First-principles data

compound  space group  system  functional  remark  result
Pd5Al3  Pbam  -  RPBE//rev-vdW-DF2  counts from a falsely ferromagnetic state of an element  harmonic formation enthalpy at 298 K -0.825 eV atom⁻¹
the second transition state in the aqueous cleavage of the Si-Ge bond of Si(OH)3-GeH3 (a cluster model of SiGe) by OH⁻  -  3 further explicit waters, etchant at 1 mol/L, associative path; at this point: Si-Ge breaks  ωB97M-V/SMD//B3LYP-D4  -  Wiberg bond index of the Si–Ge bond to the leaving group 0.37; IAO atomic charge at the Si centre 1.80 e; intrinsic atomic orbital (IAO) charge of the departing germanium -0.27 e
an adlayer of dmbd on Ru/Si-terminated CsCl-type RuSi(110)  -  0.97 nm² cell, dmbd: 2,3-dimethylbutadiene  rev-vdW-DF2  not checked against measurements; a forced packing, past saturation  mean energy of adsorption per adsorbed species at 4.1 nm⁻² (more negative = stronger binding, zero = unbound) -0.21 eV
MoO2Br2···cyclo[OSiH2OSiH2OSiH2OSiH2] reactant complex leading to MoO2(OSiH2OSiH2OSiH2OSiH2Br)Br in the gas phase  -  singlet; second reactant: a molecular model of a siloxane ring of four Si; surface modeled: silica  ωB97M-V//ωB97X-D3(BJ)  not checked against measurements  ΔH_298 with respect to the isolated reactants -27.3 kJ/mol
T-phase (P42/nmc) ZrO2 (101) film with 6 layers of metal ions and vacuum on both sides  -  indices defined for lattice constants 3.6, 3.6, 5.2 Å, nothing adsorbed  r²SCAN+rVV10  not checked against measurements  average bond length d_avg of surface O coordinated to 3 metal atoms 2.24 Å; mean Bader charge of 3-coordinate oxygen at the surface -1.34 e; average bond length d_avg of surface O coordinated to 4 metal atoms 2.21 Å; mean Bader charge of 4-coordinate oxygen at the surface -1.34 e
C2H4 on Si-terminated NiSi2(111)  -  -  rev-vdW-DF2  -  ΔZPE of adsorption 0.06 eV; Bader charge on the adsorbate (net) -1.13 e; work function shift on adsorption at 1 adsorbate per 1.15 nm² -0.26 eV; upper end of the adsorbate's harmonic vibrational spectrum 2990 1/cm
polar orthorhombic (Pca21) HfO2 with Mg on 3.12% of the cation sites and compensating vacancies on 1.56% of the O sites  -  (111) film at 0% biaxial strain, one quasi-random Hf31MgO63 cell, uniform polarization reversal through the tetragonal structure  r²SCAN+rVV10  not checked against measurements; the tetragonal structure is distorted  ferroelectric switching energy barrier 67.7 meV per formula unit; ΔE(reversed − initial), same dopant site occupancy 9.6 meV per formula unit; half of the polarisation reversal 2P_s along the c-axis 50.1 μC/cm2; projection of the spontaneous electric polarisation onto the film normal 29.2 μC/cm2
migration of atomic oxygen out toward the Al-terminated (001) face of θ-phase CuAl2  -  subsurface (up to 2.15 Å deep) → surface, most stable site of each, for the weakest-bound O at 9.6 atoms/nm² (7/cell), others still adsorbed  r²SCAN+rVV10 on rescaled rev-vdW-DF2 geometries  not checked against measurements; the layer reconstructs the surface, and other reconstructions may be lower; a host atom moved far off its site; a whole plane shifted sideways, so it may depend on the slab's size  overall barrier height excluding zero-point energy 0.89 eV
dissociation of adsorbed MoOI2 into adsorbed MoOI and I on Mo(111)  -  -  harmonic transition-state theory on RPBE//rev-vdW-DF2  a bond is so stretched that an adsorbate may be little more than its pieces  log10 k_fwd (s⁻¹) at 200 °C 12.4; log10 k_fwd (s⁻¹) at 300 °C 12.4; log10 k_fwd (s⁻¹) at 400 °C 12.4
ligand-exchange equilibrium [In(H2O)6]³⁺ + C3H6NO2⁻ ⇄ [In(C3H6NO2)(H2O)4]²⁺ + 2 H2O in aqueous medium  -  ligand, in any protonation state: L-alaninate  r²SCAN-D4/SMD//B3LYP-D4 with 12 explicit outer waters  the same calculation in ωB97M-V/SMD missed its lab check; the method's mean absolute error on like measurements is 1.9 log units  log10 K_assoc at T = 25 °C 7.8
a-Si3N4 with 4.3 NH2/nm² and 4.3 NH/nm²  -  reaction N-H* + MoCl5 → N-MoCl4* + HCl at a full inhibitor layer of butanoic acid (bound by nPrCOOH + NH2* → C4H7O2* + NH3; 4.3 per nm²), A = 1.16 nm² per cell  HSE06-D3(BJ)//r²SCAN+rVV10  not checked against measurements; from a constrained structure, not a true saddle; its edge-sharing tetrahedra may be unusually reactive; one patch of a glass that a learned potential made; the slab has a lower form  transition-state level, with the zero of energy at the separated reactants 1.05 eV; inhibitor-induced shift in transition-state energy (inhibited minus uninhibited surface, each at its best site) 2.32 eV
LiAg  #141  r2SCAN lattice parameters and atomic positions  r²SCAN + Boltzmann transport with a constant mean free path  not checked against measurements; the lattice has imaginary phonons at 295 K in one or more functionals  transverse Lorentz-force magnetoresistance Δρ/ρ (mean over three axes, B × MFP = 100 T nm) 0.89 %; transverse Lorentz-force magnetoresistance Δρ/ρ (mean over three axes, B × MFP = 1000 T nm) 25 %; longitudinal orbital magnetoresistance Δρ/ρ at Bℓ = 100 T nm, averaged over three axes 0.48 %; longitudinal orbital magnetoresistance Δρ/ρ at Bℓ = 1000 T nm, averaged over three axes 17 %
180° domain wall on the (11-20) plane in wurtzite ZnS  -  armchair inversion domain boundary  PBEsol  not checked against measurements  σDW 182.9 mJ/m²; DW migration barrier (whole wall, one step) 138.5 mJ/m²; change in polarization across the domain wall 129.0 μC/cm2
triply Ge-backbonded Ge dangling-bond defect with additional H close to where SiO2 meets the (001) face of germanium  -  in the germanium, 0.7 Å away from interface 1  r2SCAN  one site in one model; this method missed its lab check  Ge–H separation at charge state 0 1.526 Å; harmonic ν(Ge-H) at charge state 0 2121 1/cm; anharmonic Ge–H stretch-mode frequency at charge state 0 2056 1/cm; harmonic Ge–deuterium stretch wavenumber, q = 0 1511 1/cm; ν_anh(Ge-D), charge 0 1478 1/cm
polar orthorhombic (Pca21) Hf0.5Zr0.5O2 with Y on 6.25% of the cation sites and compensating vacancies on 1.56% of the O sites  -  (001) film at 0% biaxial strain, one quasi-random Hf15Zr15Y2O63 cell, uniform polarization reversal through the tetragonal structure  HSE06 on r²SCAN+rVV10 geometries  -  calculated energy band gap (at the transition state) 5.3 eV
polar orthorhombic (Pca21) HfO2 with Sc on 18.8% of the cation sites and compensating vacancies on 4.69% of the O sites  -  stress-free, one quasi-random Hf26Sc6O61 cell  HSE06  not checked against measurements; the polar phase is strongly distorted; a more distorted form of the stress-free polar phase is lower  unit-cell parameter a 5.183 Å; b lattice parameter 5.052 Å; c lattice parameter 5.075 Å
gas-phase reaction InMe2(NSi2H6) → InMe2 + NSi2H6  -  NSi2H6: disilylamido  ωB97M-V//PBE0-D3(BJ)  not checked against measurements  ΔH_diss(298 K) of the bond 362.8 kJ/mol; ΔGr at 298 K and 1 bar 305 kJ/mol; ΔGr at 500 K and 1 bar 264 kJ/mol; ΔGr at 700 K and 1 bar 224 kJ/mol
Ru(EtCp)2 adsorbed on amorphous Si2N2O with 1.7 NH2, 3.4 OH and 3.4 NH per nm²  -  intact molecule, surface coverage 0.85 nm^-2  rev-vdW-DF2//r²SCAN+rVV10  not checked against measurements; one small patch, and a learned potential made the glass; the surface is metastable, as it has a lower form  adsorption energy (negative if bound) -0.76 eV
wurtzite-type AlN with lanthanum substituted on 16.7% of the cation sites  -  (0001) thin film under +2% biaxial strain, one quasirandom Al40La8N48 supercell, monodomain state  r²SCAN+rVV10  not checked against measurements  e33 1.50 C/m2; e31 -0.48 C/m2; e15 -0.43 C/m2; effective piezoelectric stress coefficient e31,f of a clamped film -1.01 C/m2
ionization of [TiOCl2(H2O)3] in water to its conjugate base [TiOCl2(OH)(H2O)2]⁻ and H⁺  -  -  LC-ωPBE-D3(BJ)/SMD//B3LYP-D4 with no outer waters and a literature proton hydration energy  the same calculation in ωB97M-V/SMD missed its lab check; the method's mean absolute error on like measurements is 4.1 log units; a structure keeps a stray imaginary mode  pK_a at 25 °C 3.8
a regular Zn-O bond near the interface of amorphous SiO2 on amorphous InGaZnO4  -  0.6 Å into the amorphous SiO2 from interface 1, total charge 0, reaction: Zn-O + H2O → Zn-OH + H-O  r2SCAN  one path at one site in one model; the bonds that change differ from those named; only H's modes are counted, with one too many at the saddle; not checked against measurements  ZPE correction to the forward barrier (H) -0.066 eV; zero-point energy contribution to the forward reaction barrier for deuterium -0.046 eV; zero-point contribution to the barrier of the back reaction with hydrogen -0.055 eV; change in reverse barrier height due to zero-point energy, D case -0.039 eV; ΔZPE of reaction for H -0.010 eV; zero-point energy contribution to ΔE of reaction, with deuterium -0.007 eV
one Sn adatom on unsupported puckered single-layer SnSe  -  -  dielectric-dependent range-separated hybrid r²SCAN  -  charge state with the lowest formation energy at midgap EF 0.00 e; highest stable charge state 2 e; lowest stable charge state -2 e
pristine Pt(111)  -  ordered monolayer of the thiol C4H10S (R-SH → RS* + ½ H2, R = butyl), areal density 4.28 nm⁻², 2-molecule supercell  rev-vdW-DF2  this kind of calculation missed its lab check; such tilts were far too large  mean polar angle of the tail axes w.r.t. the surface normal 41.5 degrees
a-TiO2 with an OH site density of 4.1 sites/nm²  -  reaction O-H* + MoOF4 → O-MoOF3* + HF, 10 Pa gas pressure, 1.46 nm² cell  transition-state theory on r²SCAN+rVV10  this method missed its lab check on sticking probabilities; one patch of a glass that a learned potential made  Arrhenius Ea of the reaction from the adsorbed state at 250 °C 0.57 eV; log10 of the first-order pre-exponential factor for reaction of the adsorbed species in s⁻¹ at 250 °C 12.7; log10 of the first-order rate constant for reaction of the adsorbed species, in s⁻¹, at 250 °C 7.2; log10 of the reverse rate constant in s⁻¹ at 250 °C 11.4; log10 γ (γ = reaction probability per collision) at 250 °C 0.0